{"compound": "BeCdGe2As4", "space_group": "I-4, #82", "method": "WC", "remark": "doubtful: it includes the strain energy of another functional's geometry", "ΔH_mix relative to CdGeAs2 (I-42d) and BeGeAs2 (I-42d) [meV atom⁻¹]": 33.52}